{"compound": "a Si dangling bond (backed by three O) with added S near the interface of SiO2 on Si0.75Ge0.25(110) strained to Si", "system": "4.3 Å into the amorphous SiO2 from interface 2", "method": "HISS", "remark": "one site in one model; a lower structure may be missing; the same calculation in HSE06 missed its lab check", "transition level above valence band of Si0.75Ge0.25 (0/-1) [eV]": 0.65}